DFT results

crystal, space group, functional, ΔHf [eV per atom]
trigonal GaAl2N2P, P3m1, MACE-MPA-0 (machine-learned potential), -0.74
monoclinic TiTa2Se4, C2/m, PET-OMat-S (machine-learned potential), -0.87
rhombohedral GeSb2Se4, R3m, LDA, -0.24
monoclinic Mg2Si2P3As, C2, r2SCAN, -0.50